Computed values

The band of the antisymmetric C-H stretch of CH3 bonded to N (mixed with the C-H stretch of CH3 bonded to N; the lower in wavenumber of 2 such; 5 modes per cell) at the reacting site after the step N-H* + Hf(NMe2)4 → N-Hf(NMe2)3* + HNMe2 on AlN(10-10) passivated with one NH<sub>2</sub> group on every outermost Al and one H atom on every outermost N (A<sub>cell</sub> = 0.9 nm²) was studied in r2SCAN+rVV10 (remark: the product may have lower forms), where its bond length averaged over the stretching bonds equals 1.104 Å.